First-principles data

PBEsol ΔSCF on r2SCAN+rVV10 geometries run on α-cristobalite SiO2(101) slab with single (Q3) silanols at a coverage of 4.9 nm⁻², C atom (in C6H15HfN2; bonded to 2 H, N and C) of the adsorbed product of the step O-Hf(NEtMe)3* → O-Hf(NEtMe)(NMeCHMe)* + HNEtMe (earlier: Hf(NEtMe)4 binds at O-H and loses NEtMe as HNEtMe), 0.61 nm⁻² coverage (remark: not checked against measurements; the product may have lower forms) finished: core-level C 1s binding-energy shift (relative to C bonded to 2 H, N and C in gaseous Hf(NEtMe)4) = -0.04 eV